hexagonal Ga$_3$Ge$_2$La$_3$Mn (space group No. 189), (10-10)-oriented surface, t$_{film}$ = 12.4 Å
functional: PBEsol
remark: not the ground state
γ$_{surf}$: 1.07 J m⁻²

monoclinic Li$_2$Na$_2$NpO$_5$ (space group No. 8), (010)-oriented surface, t$_{film}$ = 6.7 Å
functional: r2SCAN
remark: doubtful: it includes the strain energy of another functional's geometry
γ$_{surf}$: 0.58 J m⁻²

tetragonal PdRuZr$_2$ (space group No. 123), (110)-oriented surface, t$_{film}$ = 4.6 Å
functional: r2SCAN
γ$_{surf}$: 1.52 J m⁻²

monoclinic Al$_2$As$_6$Ga$_3$In (space group No. 5), (100)-oriented surface, t$_{film}$ = 18.2 Å
functional: PBEsol
γ$_{surf}$: 0.74 J m⁻²

rhombohedral Au$_4$LaMgZn$_2$ (space group No. 166), (10-10)-oriented surface, t$_{film}$ = 5.1 Å
functional: PET-MAD-S 1.6 (machine-learned potential)
γ$_{surf}$: 1.00 J m⁻²

trigonal Cs$_2$H$_6$Si (space group No. 164), (11-20)-oriented surface, t$_{film}$ = 8.6 Å
functional: PBEsol+D3
remark: doubtful: it includes the strain energy of another functional's geometry
γ$_{surf}$: 0.43 J m⁻²

Zr2N2Se (space group P63/mmc), (10-11) surface, 12.2 Å film
functional: r2SCAN+rVV10
γ$_{surf}$: 2.00 J m⁻²

orthorhombic CoPd$_5$ (space group No. 65), (100)-oriented surface, t$_{film}$ = 7.6 Å
functional: MEAM (force field)
γ$_{surf}$: 1.84 J m⁻²

trigonal AsHfPZr (space group No. 164), (11-20)-oriented surface, t$_{film}$ = 9.2 Å
functional: r2SCAN
γ$_{surf}$: 1.76 J m⁻²

orthorhombic CoRu$_5$Sc$_6$ (space group No. 71), (001)-oriented surface, t$_{film}$ = 6.7 Å
functional: HISS
remark: doubtful: it includes the strain energy of another functional's geometry
γ$_{surf}$: 2.32 J m⁻²

hexagonal NiPd$_3$ (space group No. 194), (0001)-oriented surface, t$_{film}$ = 8.8 Å
functional: SCAN+rVV10
remark: doubtful: it includes the strain energy of another functional's geometry
γ$_{surf}$: 1.46 J m⁻²

tetragonal MoNTi (space group No. 109), (110)-oriented surface, t$_{film}$ = 5.9 Å
functional: MACE-MPA-0 (machine-learned potential)
γ$_{surf}$: 2.41 J m⁻²

TiMo3 (space group P21/m), (010) surface, 4.4 Å film
functional: EAM (force field)
γ$_{surf}$: 1.93 J m⁻²

Nb2WMoC4 (space group P3m1), (11-20) surface, 5.9 Å film
functional: HISS
remark: doubtful: it includes the strain energy of another functional's geometry
γ$_{surf}$: 3.27 J m⁻²

MnFe2Co3 (space group Cmmm), (100) surface, 8.3 Å film
functional: r2SCAN
γ$_{surf}$: 2.48 J m⁻²

rhombohedral AgCaF$_3$ (space group No. 161), (11-20)-oriented surface, t$_{film}$ = 8.9 Å
functional: HSE06
γ$_{surf}$: 0.45 J m⁻²

trigonal N$_3$Sc$_2$Zr (space group No. 164), (10-10)-oriented surface, t$_{film}$ = 11.0 Å
functional: PBEsol
γ$_{surf}$: 2.98 J m⁻²

tetragonal Pd$_2$ScY (space group No. 123), (110)-oriented surface, t$_{film}$ = 7.1 Å
functional: PBEsol
γ$_{surf}$: 1.18 J m⁻²

rhombohedral AgCu$_2$GaSc$_4$ (space group No. 166), (10-10)-oriented surface, t$_{film}$ = 5.4 Å
functional: HSE06
remark: doubtful: it includes the strain energy of another functional's geometry
γ$_{surf}$: 1.46 J m⁻²

Ta3WMo2 (space group P4/mmm), (101) surface, 9.1 Å film
functional: r2SCAN+SOC
γ$_{surf}$: 3.37 J m⁻²

YScSb2 (space group P-3m1), (11-20) surface, 12.6 Å film
functional: LDA
remark: doubtful: it includes the strain energy of another functional's geometry
γ$_{surf}$: 1.16 J m⁻²

monoclinic AlLa$_2$Si (space group No. 11), (100)-oriented surface, t$_{film}$ = 17.5 Å
functional: r2SCAN+D4
γ$_{surf}$: 1.22 J m⁻²

tetragonal PdRh$_2$ (space group No. 139), (100)-oriented surface, t$_{film}$ = 4.0 Å
functional: r2SCAN+SOC
γ$_{surf}$: 2.25 J m⁻²

tetragonal AgPtZr$_4$ (space group No. 123), (101)-oriented surface, t$_{film}$ = 9.5 Å
functional: HSE06
remark: doubtful: it includes the strain energy of another functional's geometry
γ$_{surf}$: 1.95 J m⁻²

rhombohedral CsS$_2$Sc (space group No. 160), (11-20)-oriented surface, t$_{film}$ = 17.2 Å
functional: r2SCAN+rVV10+SOC
γ$_{surf}$: 0.56 J m⁻²

In2Al3P3As2 (space group Imm2), (010) surface, 8.1 Å film
functional: LDA
remark: doubtful: it includes the strain energy of another functional's geometry
γ$_{surf}$: 0.88 J m⁻²

tetragonal InNb$_3$ (space group No. 123), (110)-oriented surface, t$_{film}$ = 9.6 Å
functional: LDA
remark: doubtful: it includes the strain energy of another functional's geometry
γ$_{surf}$: 2.14 J m⁻²

monoclinic Cd$_2$ORb$_2$Se$_2$ (space group No. 12), (010)-oriented surface, t$_{film}$ = 4.3 Å
functional: r2SCAN+D4
remark: doubtful: it includes the strain energy of another functional's geometry
γ$_{surf}$: 0.43 J m⁻²

triclinic Cu$_4$Pt$_7$ (space group No. 2), (010)-oriented surface, t$_{film}$ = 13.8 Å
functional: PBEsol
γ$_{surf}$: 2.18 J m⁻²

tetragonal Rh$_2$TaZn (space group No. 139), (100)-oriented surface, t$_{film}$ = 8.1 Å
functional: r2SCAN+SOC
γ$_{surf}$: 2.52 J m⁻²

hexagonal AsCaCu (space group No. 187), (11-20)-oriented surface, t$_{film}$ = 8.1 Å
functional: HSE06
remark: doubtful: it includes the strain energy of another functional's geometry
γ$_{surf}$: 0.97 J m⁻²

TaWCN (space group P-6m2), (11-20) surface, 4.4 Å film
functional: optB88-vdW
remark: doubtful: it includes the strain energy of another functional's geometry
γ$_{surf}$: 3.47 J m⁻²